Simulation summary

Task: estimate the HSE06 result for a neutral O interstitial in Cu2In3Ga (P-4m2) (24-atom cell).
Answer: mean density of states in a window of roughly ±0.4 eV centred on EF 0.275 states/eV per atom

Task: estimate the PBEsol result for a (001) slab of Mn3IrSi (P2_13, no. 198) (12.5 Å slab) (remark: doubtful).
Answer: surface formation energy 1.95 J m-2

Task: estimate the PBEsol result for ZnGa4As4S (R3m, no. 160) (remark: without LO-TO splitting).
Answer: highest phonon wavenumber at q = 0 (without LO–TO splitting) 337 cm^-1

Task: estimate the HSE06 result for Al2SiTe (I-42d, no. 122).
Answer: calculated largest gap near EF 1.607 eV and calculated occupied-unoccupied gap 1.607 eV